Computed values

## ClNdTe, slab model of the (001) surface, about 8 Å thick, with S for the outermost Te
PBEsol+SOC results
electron affinity: 5.3 eV

## CaRuPd2Ga4 (R-3m), neutral Ga-on-Pd antisite, 32-atom cell
HSE06 hybrid DFT results
density of states within about 0.4 eV of the Fermi level: 0.288 states/eV per atom

## O2PdRb2 (Cmc2_1)
DFT (PBEsol) results
hole mass (harmonic mean over directions): 2.068 m_e
shear modulus (Hill average): 17.37 GPa
Young's modulus (Hill average): 47.24 GPa
Poisson's ratio (Hill average): 0.360
longitudinal speed of sound in a polycrystal: 3.725 km/s

## calcium magnesium dioxide, slab model of the (010) surface, about 9 Å thick
r2SCAN meta-GGA results
electron affinity: 0.9 eV

## Cr2Mn (P-3m1), (0001)-oriented surface, 12.2 Å film
HSE06 hybrid DFT results
remark: doubtful
density of states within about 0.2 eV of the Fermi level: 0.532 states/eV per atom

## PdCrO4 (I41md)
DFT (PBEsol) results
density of states within about 0.4 eV of the Fermi level: 0.446 states/eV per atom
spin polarisation near the Fermi level: 42.87 %
largest spin moment on one atom: 1.593 μB

## Ta2WMoS8 (P-6m2)
rev-vdW-DF2 results
elastic constant C33: 58.21 GPa
elastic constant C44: 11.71 GPa
Poisson's ratio (Hill average): 0.252

## Al4ScY3 (P4/mmm), (110)-oriented surface, 7.4 Å film
HSEsol results
work function: 3.8 eV

## Nb2AlC MAX phase (P63/mmc), Pb substituting for Nb, 1 in 16
HSE12s results
density of states within about 0.4 eV of the Fermi level: 0.316 states/eV per atom

## Al3P2Sb (P3m1), point defect As_P (site 1 of 2), 1 in 18
DFT-LDA results
remark: doubtful: it includes the strain energy of another functional's geometry
substitution energy: 0.2 eV

## C3Nb2Ta (P4/nmm)
SG4 results
remark: doubtful: it includes the strain energy of another functional's geometry
energy of formation: -0.7 eV per atom

## CrRu3 (P-6m2), (11-20)-oriented surface, 8.0 Å film
HSE06 hybrid DFT results
density of states within about 0.2 eV of the Fermi level: 0.668 states/eV per atom